| compound | case | theory | remark | longest Si-H bond length in the adsorbate [angstrom] | Si–Si bond distance in the adsorbate [angstrom] |
|---|---|---|---|---|---|
| Si2H6 adsorbed on Si-terminated CoSi2(111) precovered with 2.7 (Cp) per nm² | 1.49 nm² cell | rev-vdW-DF2 | the search may have missed a lower arrangement of the layer | 1.50 | 2.35 |